Calculated properties

[HSE] ordered Hf0.5Zr0.5O2 (Pc, no. 7), Ta_Hf-v_Zr, chemically ordered alloy, most stable configuration at every charge state (remark: not checked against measurements): change in formation energy at a hydrostatic volume change of -1.5% (charge -1, Fermi level at the valence band top) = 15 meV, change in formation energy at a hydrostatic volume change of +1.5% (charge -1, Fermi level at the valence band top) = -33 meV, change in formation energy at -2% biaxial strain in the (001) plane (charge -1, Fermi level at the valence band top) = -312 meV, change in formation energy at +2% biaxial strain in the (001) plane (charge -1, Fermi level at the valence band top) = 116 meV, change in formation energy at -1% strain under uniaxial stress along [100] (charge -1, Fermi level at the valence band top) = -88 meV, change in formation energy at +1% strain under uniaxial stress along [100] (charge -1, Fermi level at the valence band top) = 70 meV
[HSE] o-HfO2 (Pca2_1, no. 29), C_O-Sr_Hf, ground-state structure at each charge state q (remark: not checked against measurements): change in formation energy at a hydrostatic volume change of -1.5% (charge 0) = 293 meV, change in formation energy at -2% biaxial strain in the (001) plane (charge 0) = 293 meV, change in formation energy at -1% strain under uniaxial stress along [100] (charge 0) = 35 meV